Calculated properties

tetragonal BaVO2H (space group P4/mmm, tetragonal) / r2SCAN / calculated energy gap 0.0 eV
tetragonal Al2TeSe4 (space group I4/m, tetragonal), -3% uniaxial strain along [110], other dimensions held / HSE06 / calculated energy gap 2.2 eV